Calculated properties

Task: estimate the optB88-vdW//rev-vdW-DF2 result for the reaction Mo(N(CH3)2)* → Mo(CH3NCH2)* + H* on Mo(110) (remark: the same calculation in rev-vdW-DF2 missed its lab check).
Answer: forward barrier Ea,fwd, referenced to the adsorbed reactant 0.80 eV